First-principles data

At the the study of a defect in HSE06 (with r²SCAN's lattice and size correction) level, interstitial N in monoclinic zirconium(IV) oxide shows a defect's donor level by HSE06, below the conduction-band bottom of 2.70 eV, a defect's acceptor level by HSE06, above the valence-band top of 2.55 eV and a defect's deepest level by HSE06, from the nearer band edge of 2.55 eV.
According to the study of a defect in HSE06 (with r²SCAN+rVV10's lattice and size correction), Si on Bi's site in Bi2Te3 (space group R-3m) has a defect's donor level by HSE06, below the conduction-band bottom of 0.57 eV, a defect's acceptor level by HSE06, above the valence-band top of 0.30 eV and a defect's deepest level by HSE06, from the nearer band edge of 0.30 eV.
At the the study of a defect in HSE06 (with r²SCAN's lattice and size correction) level, In on Be's site in ZnBe3Te4 (space group P-43m) shows a defect's donor level by HSE06, below the conduction-band bottom of 0.58 eV, a defect's acceptor level by HSE06, above the valence-band top of 2.17 eV and a defect's deepest level by HSE06, from the nearer band edge of 0.58 eV.
At the the study of a defect in HSE06 (with r²SCAN's lattice and size correction) level, Mo replacing Al in Ga3AlP4 (space group P-43m, No. 215) shows a defect's donor level by HSE06, below the conduction-band bottom of 1.22 eV, a defect's acceptor level by HSE06, above the valence-band top of 1.62 eV and a defect's deepest level by HSE06, from the nearer band edge of 1.08 eV.
According to a hydrogen-like model (on r²SCAN's band mass), Te replacing Sb in chalcopyrite ZnGeSb2 (remark: a hydrogen-like estimate) has a defect's donor level by HSE06, below the conduction-band bottom of 0.00 eV and a defect's deepest level by HSE06, from the nearer band edge of 0.00 eV.
At the the study of a defect in HSE06 (with r²SCAN's lattice and size correction) level, interstitial F in beta-cadmium diphosphide shows a defect's donor level by HSE06, below the conduction-band bottom of 1.38 eV, a defect's acceptor level by HSE06, above the valence-band top of 0.76 eV and a defect's deepest level by HSE06, from the nearer band edge of 0.76 eV.
At the the study of a defect in HSE06 (with r²SCAN's lattice and size correction) level, Os replacing Zn in MgZnSeS (space group P3m1, No. 156) shows a defect's donor level by HSE06, below the conduction-band bottom of 1.55 eV, a defect's acceptor level by HSE06, above the valence-band top of 2.40 eV and a defect's deepest level by HSE06, from the nearer band edge of 1.52 eV.
At the the study of a defect in HSE06 (with r²SCAN's lattice and size correction) level, W replacing Bi in Y3BiS6 (space group P21/m, No. 11) shows a defect's donor level by HSE06, below the conduction-band bottom of 1.17 eV, a defect's acceptor level by HSE06, above the valence-band top of 1.84 eV and a defect's deepest level by HSE06, from the nearer band edge of 1.17 eV.
According to the study of a defect in HSE06 (with r²SCAN+rVV10's lattice and size correction), interstitial Mo in ReTe2 (rhenium ditelluride) (space group P-1, No. 2) has a defect's donor level by HSE06, below the conduction-band bottom of 0.46 eV, a defect's acceptor level by HSE06, above the valence-band top of 0.48 eV and a defect's deepest level by HSE06, from the nearer band edge of 0.40 eV.
At the the study of a defect in HSE06 (in r²SCAN's lattice) level, Sc replacing Ca in layered perovskite Ca3Ti2O7 shows a defect's donor level by HSE06, below the conduction-band bottom of 0.04 eV and a defect's deepest level by HSE06, from the nearer band edge of 0.04 eV.
At the the study of a defect in HSE06 (with r²SCAN's lattice and size correction) level, interstitial F in Li2TaNbO6 (space group R3, No. 146) shows a defect's donor level by HSE06, below the conduction-band bottom of 2.68 eV, a defect's acceptor level by HSE06, above the valence-band top of 2.47 eV and a defect's deepest level by HSE06, from the nearer band edge of 2.47 eV.
According to the study of a defect in HSE06 (with r²SCAN's lattice and size correction), Sn replacing Zn in Zn2GeSiN4 (space group P21, No. 4) has a defect's donor level by HSE06, below the conduction-band bottom of 0.87 eV and a defect's deepest level by HSE06, from the nearer band edge of 1.12 eV.
At the the study of a defect in HSE06 (with r²SCAN's lattice and size correction) level, Br replacing O in SrHfGeO5 (space group C2/c, No. 15) shows a defect's donor level by HSE06, below the conduction-band bottom of 1.33 eV, a defect's acceptor level by HSE06, above the valence-band top of 4.18 eV and a defect's deepest level by HSE06, from the nearer band edge of 1.33 eV.
According to the study of a defect in HSE06 (with r²SCAN+rVV10's lattice and size correction), Bi replacing Ga in InGaAsP (space group R3m, No. 160) has a defect's donor level by HSE06, below the conduction-band bottom of 0.65 eV and a defect's deepest level by HSE06, from the nearer band edge of 0.08 eV.
According to a hydrogen-like model (on r²SCAN's band mass), Sb replacing Si in zinc-blende GeSi (remark: a hydrogen-like estimate) has a defect's donor level by HSE06, below the conduction-band bottom of 0.02 eV and a defect's deepest level by HSE06, from the nearer band edge of 0.02 eV.
At the a hydrogen-like model (on r²SCAN's band mass) level, interstitial H in Y2ScN3 (space group P-3m1, No. 164) (remark: a hydrogen-like estimate) shows a defect's donor level by HSE06, below the conduction-band bottom of 0.00 eV and a defect's deepest level by HSE06, from the nearer band edge of 0.00 eV.
According to the study of a defect in HSE06 (with r²SCAN's lattice and size correction), Fe replacing Cd in CdBeSe2 (space group Pna21, No. 33) has a defect's donor level by HSE06, below the conduction-band bottom of 2.65 eV, a defect's acceptor level by HSE06, above the valence-band top of 2.78 eV and a defect's deepest level by HSE06, from the nearer band edge of 0.16 eV.
According to a hydrogen-like model (on r²SCAN's band mass), Te replacing Bi in Al2BiSb (space group I-42d, No. 122) (remark: a hydrogen-like estimate) has a defect's donor level by HSE06, below the conduction-band bottom of 0.01 eV and a defect's deepest level by HSE06, from the nearer band edge of 0.01 eV.
According to the study of a defect in HSE06 (with r²SCAN's lattice and size correction), Rh on Ti's site in geikielite (MgTiO3) (space group R-3) has a defect's donor level by HSE06, below the conduction-band bottom of 3.76 eV, a defect's acceptor level by HSE06, above the valence-band top of 2.29 eV and a defect's deepest level by HSE06, from the nearer band edge of 2.29 eV.
At the the study of a defect in HSE06 (with r²SCAN's lattice and size correction) level, interstitial Cd in Sm3NS3 (space group Pnma, No. 62) (remark: 4f levels left out) shows a defect's donor level by HSE06, below the conduction-band bottom of 0.53 eV and a defect's deepest level by HSE06, from the nearer band edge of 0.53 eV.
At the the study of a defect in HSE06 (with r²SCAN+rVV10's lattice and size correction) level, interstitial Mo in 2H-WSe2 (space group P63/mmc) shows a defect's donor level by HSE06, below the conduction-band bottom of 0.17 eV, a defect's acceptor level by HSE06, above the valence-band top of 1.35 eV and a defect's deepest level by HSE06, from the nearer band edge of 0.62 eV.
At the a hydrogen-like model (on r²SCAN's band mass) level, Sb on Si's site in Ga2SiTe (space group I-42d) (remark: a hydrogen-like estimate) shows a defect's donor level by HSE06, below the conduction-band bottom of 0.01 eV and a defect's deepest level by HSE06, from the nearer band edge of 0.01 eV.
According to the study of a defect in HSE06 (with r²SCAN's lattice and size correction), K replacing Ca in calcium-ferrite-type CaGa2O4 has a defect's donor level by HSE06, below the conduction-band bottom of 3.96 eV, a defect's acceptor level by HSE06, above the valence-band top of 1.13 eV and a defect's deepest level by HSE06, from the nearer band edge of 1.13 eV.
At the the study of a defect in HSE06 (with r²SCAN's lattice and size correction) level, Sn on Be's site in BeCdSi2P4 (space group I-4) shows a defect's donor level by HSE06, below the conduction-band bottom of 0.06 eV and a defect's deepest level by HSE06, from the nearer band edge of 0.72 eV.
According to the study of a defect in HSE06 (with r²SCAN's lattice and size correction), interstitial Co in Ho3ONSe2 (space group C2/m, No. 12) (remark: 4f levels left out) has a defect's donor level by HSE06, below the conduction-band bottom of 0.39 eV and a defect's deepest level by HSE06, from the nearer band edge of 1.46 eV.
At the the study of a defect in HSE06 (with r²SCAN's lattice and size correction) level, Ca replacing Ce in cubic ceric oxide shows a defect's donor level by HSE06, below the conduction-band bottom of 2.23 eV, a defect's acceptor level by HSE06, above the valence-band top of 1.33 eV and a defect's deepest level by HSE06, from the nearer band edge of 1.33 eV.
According to the study of a defect in HSE06 (with r²SCAN's lattice and size correction), Cl replacing O in orthorhombic yttrium molybdate (space group Pbcn, No. 60) has a defect's donor level by HSE06, below the conduction-band bottom of 1.69 eV, a defect's acceptor level by HSE06, above the valence-band top of 5.53 eV and a defect's deepest level by HSE06, from the nearer band edge of 1.69 eV.
According to a hydrogen-like model (on r²SCAN's band mass), interstitial H in AgCuHgSnTe4 (space group I-4, No. 82) (remark: a hydrogen-like estimate) has a defect's donor level by HSE06, below the conduction-band bottom of 0.01 eV and a defect's deepest level by HSE06, from the nearer band edge of 0.01 eV.
At the the study of a defect in HSE06 (with r²SCAN's lattice and size correction) level, Mn replacing Nb in fergusonite yttrium orthoniobate (space group C2/c, No. 15) shows a defect's donor level by HSE06, below the conduction-band bottom of 4.54 eV, a defect's acceptor level by HSE06, above the valence-band top of 2.06 eV and a defect's deepest level by HSE06, from the nearer band edge of 2.60 eV.
According to the study of a defect in HSE06 (with r²SCAN's lattice and size correction), Cl replacing O in Al2WO6 (space group P-31m, No. 162) has a defect's donor level by HSE06, below the conduction-band bottom of 0.79 eV and a defect's deepest level by HSE06, from the nearer band edge of 0.79 eV.
At the the study of a defect in HSE06 (with r²SCAN's lattice and size correction) level, Mn replacing Zn in ZnO (zinc monoxide) shows a defect's donor level by HSE06, below the conduction-band bottom of 1.49 eV and a defect's deepest level by HSE06, from the nearer band edge of 1.03 eV.
At the the study of a defect in HSE06 (with r²SCAN's lattice and size correction) level, W on Sm's site in SmOF (space group R-3m) (remark: 4f levels left out) shows a defect's donor level by HSE06, below the conduction-band bottom of 1.63 eV, a defect's acceptor level by HSE06, above the valence-band top of 4.61 eV and a defect's deepest level by HSE06, from the nearer band edge of 2.85 eV.